Simulation summary

r²SCAN predicts that lanthanum iron germanide (LaFeGe3) (space group I4mm, tetragonal) has a rms displacement at 298 K (La, c) of 0.083 Å, a rms displacement at 298 K (La, perpendicular to c) of 0.082 Å, a rms displacement at 298 K (Fe, c) of 0.074 Å, a rms displacement at 298 K (Fe, perpendicular to c) of 0.071 Å, a rms displacement at 298 K (Ge, c) of 0.085 Å and a rms displacement at 298 K (Ge, perpendicular to c) of 0.090 Å.
r²SCAN gives AgGa3As2Se2 (space group P-4m2) a rms displacement at 298 K (Se, c) of 0.104 Å and a rms displacement at 298 K (Se, perpendicular to c) of 0.119 Å.
r2SCAN+rVV10 predicts that indium bismuth arsenide (In2BiAs) (space group I-42d, tetragonal) has a rms displacement at 298 K (In, c) of 0.135 Å, a rms displacement at 298 K (In, perpendicular to c) of 0.135 Å, a rms displacement at 298 K (Bi, c) of 0.133 Å, a rms displacement at 298 K (Bi, perpendicular to c) of 0.124 Å, a rms displacement at 298 K (As, c) of 0.115 Å and a rms displacement at 298 K (As, perpendicular to c) of 0.119 Å.
r²SCAN predicts that strontium platinum arsenide (SrPtAs) (space group P6_3/mmc, hexagonal) has a rms displacement at 298 K (Sr, c) of 0.096 Å, a rms displacement at 298 K (Sr, perpendicular to c) of 0.101 Å, a rms displacement at 298 K (Pt, c) of 0.103 Å, a rms displacement at 298 K (Pt, perpendicular to c) of 0.098 Å, a rms displacement at 298 K (As, c) of 0.143 Å and a rms displacement at 298 K (As, perpendicular to c) of 0.088 Å.
r2SCAN+U predicts that nickel iron gallium oxide (NiFeGaO4) (space group Imma, orthorhombic) has a rms displacement at 298 K (Ni, a) of 0.061 Å, a rms displacement at 298 K (Ni, b) of 0.063 Å, a rms displacement at 298 K (Ni, c) of 0.061 Å, a rms displacement at 298 K (Fe, a) of 0.062 Å, a rms displacement at 298 K (Fe, b) of 0.062 Å and a rms displacement at 298 K (Fe, c) of 0.061 Å.
r²SCAN gives barium niobium fluoride (BaNbF7) (space group P2_1/m, monoclinic) a rms displacement at 298 K (F, a) of 0.143 Å, a rms displacement at 298 K (F, b) of 0.153 Å and a rms displacement at 298 K (F, c) of 0.148 Å.
r2SCAN+U predicts that K2Zn4Mn2Si4O15 (space group Imm2, orthorhombic) has a rms displacement at 298 K (O, a) of 0.115 Å, a rms displacement at 298 K (O, b) of 0.119 Å and a rms displacement at 298 K (O, c) of 0.104 Å.
r2SCAN+U predicts that BaFe2(SeO3)4 (space group P2/c, monoclinic) has a rms displacement at 298 K (Ba, a) of 0.101 Å, a rms displacement at 298 K (Ba, b) of 0.123 Å, a rms displacement at 298 K (Ba, c) of 0.111 Å, a rms displacement at 298 K (Fe, a) of 0.099 Å, a rms displacement at 298 K (Fe, b) of 0.079 Å and a rms displacement at 298 K (Fe, c) of 0.098 Å.
r²SCAN gives Cu2ZrTe2S (space group C2/m, monoclinic) a rms displacement at 298 K (Cu, a) of 0.119 Å, a rms displacement at 298 K (Cu, b) of 0.116 Å, a rms displacement at 298 K (Cu, c) of 0.112 Å, a rms displacement at 298 K (Zr, a) of 0.088 Å, a rms displacement at 298 K (Zr, b) of 0.091 Å and a rms displacement at 298 K (Zr, c) of 0.091 Å.
r²SCAN gives ordered Ge0.5Si0.5 (space group P-6m2, hexagonal) a rms displacement at 298 K (Ge, c) of 0.078 Å, a rms displacement at 298 K (Ge, perpendicular to c) of 0.079 Å, a rms displacement at 298 K (Si, c) of 0.077 Å and a rms displacement at 298 K (Si, perpendicular to c) of 0.081 Å.
r²SCAN predicts that BaZrSi3O9 (space group P-6c2, hexagonal) has a rms displacement at 298 K (Ba, c) of 0.134 Å, a rms displacement at 298 K (Ba, perpendicular to c) of 0.097 Å, a rms displacement at 298 K (Zr, c) of 0.064 Å, a rms displacement at 298 K (Zr, perpendicular to c) of 0.072 Å, a rms displacement at 298 K (Si, c) of 0.072 Å and a rms displacement at 298 K (Si, perpendicular to c) of 0.067 Å.
r2SCAN+rVV10 gives barium lanthanum silver sulfide (BaLaAgS3) (space group Pnma, orthorhombic) a rms displacement at 298 K (Ag, a) of 0.107 Å, a rms displacement at 298 K (Ag, b) of 0.115 Å, a rms displacement at 298 K (Ag, c) of 0.121 Å, a rms displacement at 298 K (Ba, a) of 0.140 Å, a rms displacement at 298 K (Ba, b) of 0.091 Å and a rms displacement at 298 K (Ba, c) of 0.098 Å.
r2SCAN+U predicts that Gd3MoO7 (space group P212121) has a rms displacement at 298 K (O, a) of 0.098 Å, a rms displacement at 298 K (O, b) of 0.080 Å and a rms displacement at 298 K (O, c) of 0.085 Å.
r2SCAN+U gives calcium aluminum vanadium oxide (Ca2AlVO5) (space group Cm, monoclinic) a rms displacement at 298 K (Ca, a) of 0.086 Å, a rms displacement at 298 K (Ca, b) of 0.074 Å, a rms displacement at 298 K (Ca, c) of 0.096 Å, a rms displacement at 298 K (Al, a) of 0.065 Å, a rms displacement at 298 K (Al, b) of 0.059 Å and a rms displacement at 298 K (Al, c) of 0.067 Å.
r²SCAN gives titanium rhodium silicide (TiRhSi) (space group Pnma, orthorhombic) a rms displacement at 298 K (Si, a) of 0.070 Å, a rms displacement at 298 K (Si, b) of 0.066 Å and a rms displacement at 298 K (Si, c) of 0.072 Å.
r2SCAN+U gives cobalt manganese oxide (CoMn2O4) (space group I4_1/amd, tetragonal) a rms displacement at 298 K (Co, c) of 0.074 Å, a rms displacement at 298 K (Co, perpendicular to c) of 0.072 Å, a rms displacement at 298 K (Mn, c) of 0.076 Å, a rms displacement at 298 K (Mn, perpendicular to c) of 0.062 Å, a rms displacement at 298 K (O, c) of 0.084 Å and a rms displacement at 298 K (O, perpendicular to c) of 0.071 Å.